First-principles data

When LaPd2Ge2 (I4/mmm, No. 139) is calculated with DFT (LDA), the density of states within about 0.2 eV of the Fermi level is 0.583 states/eV per atom. We ran DFT-PBE on TiCrC2 (P4/mmm, No. 123) (keeping the TiNbC2 lattice) and found that its density of states within about 0.2 eV of the Fermi level is 0.578 states/eV per atom, its mean Fermi velocity is 2.428 10⁵ m/s, its spin polarisation near the Fermi level is 71.02 % and its largest spin moment on one atom is 2.184 μB.